DFT results

[HSE12+SOC] niobium vanadium nitride Nb3VN4 (space group P3m1), (11-20) face, 4.7 Å film (remark: doubtful): calculated band gap = 0.6 eV
[LDA] Ir2Rh intermetallic (space group I4/mmm), (100) face, 6.7 Å film: work function = 4.6 eV